## face-centered cubic Ti
revPBE results
electronic density of states near the Fermi level (within about 0.2 eV): 1.772 states/eV per atom
mean magnitude of the group velocity on the Fermi surface: 3.246 10⁵ m/s

## PdAuSn2 (space group P-3m1), (11-20) surface, 8.3 Å film
PBEsol results
remark: doubtful
electronic density of states near the Fermi level (within about 0.2 eV): 0.529 states/eV per atom

## NbW₂CN₂ (space group C2)
PBE results
electronic density of states near the Fermi level (within about 0.2 eV): 0.301 states/eV per atom

## MoGeSi(010) surface (space group Fdd2), 11.0 Å thick film
LDA results
electronic density of states near the Fermi level (within about 0.2 eV): 0.671 states/eV per atom

## Co3Ge2 (space group P-6m2), (11-20) surface, 7.7 Å film
PBEsol results
electronic density of states near the Fermi level (within about 0.2 eV): 1.095 states/eV per atom
spin polarisation of the electronic states near the Fermi level: -38.97 %
maximum atom-resolved spin moment: 0.974 μB

## lanthanum manganese silicide (LaMn₂Si₂) (space group I4/mmm), (101) slab, 7.4 Å thick film
r2SCAN results
electronic density of states near the Fermi level (within about 0.2 eV): 0.538 states/eV per atom
spin polarisation of the electronic states near the Fermi level: 9.23 %
maximum atom-resolved spin moment: 3.202 μB

## iridium nickel silicide (IrNiSi₂) (space group Pmc2₁), (010) slab, 17.9 Å thick film
PBE results
remark: doubtful: the k-mesh, or the interpolation on it, may be too coarse
electronic density of states near the Fermi level (within about 0.2 eV): 0.325 states/eV per atom

## palladium nickel silicide (PdNiSi₂) (space group P2₁), (100) slab, 9.1 Å thick film
PBE results
electronic density of states near the Fermi level (within about 0.2 eV): 0.380 states/eV per atom

## rhombohedral Sb(0001) surface, 18.4 Å thick film
PBEsol results
electronic density of states near the Fermi level (within about 0.2 eV): 0.120 states/eV per atom

## PdSi (space group P213)
PBE results
electronic density of states near the Fermi level (within about 0.2 eV): 0.330 states/eV per atom

## MnAu4 (space group I4/m)
PBEsol results
electronic density of states near the Fermi level (within about 0.2 eV): 0.310 states/eV per atom
spin polarisation of the electronic states near the Fermi level: -3.97 %
maximum atom-resolved spin moment: 3.933 μB
observed: ordered moment 4.15 μB (for Mn)

## Co-Fe compound CoFe (space group Cmmm), (010) slab, 12.1 Å thick film
PBE results
electronic density of states near the Fermi level (within about 0.2 eV): 0.912 states/eV per atom
spin polarisation of the electronic states near the Fermi level: -63.18 %
maximum atom-resolved spin moment: 2.845 μB